Simulation summary

- product complex of the vapor-phase ligand redistribution Sn(CH₃)₄ + BH₃ → SnH(CH₃)₃ + BH₂CH₃, spin singlet: ωB97X-D3(BJ) r_B–C (bond formed during the reaction) 1.61 angstrom, B-C Mayer bond order (bond formed by the reaction) 1.13
- homogeneous gas reaction in which BCl(CH₃)₂ and Al(CH₃)₃ swap ligands to yield B(CH₃)₃ and Al(CH₃)₂Cl: ωB97X-D3(BJ) newly formed B–C bond distance in product 1 1.58 angstrom, B–C Mayer bond order in the first product (new bond) 1.19, Hirshfeld charge of B in the first product 0.20 e, length of the newly formed Al–Cl bond in the second product 2.11 angstrom, MBO(Al–Cl) for the new bond in the second product 1.14, Hirshfeld (stockholder) charge on the second product's Al atom 0.58 e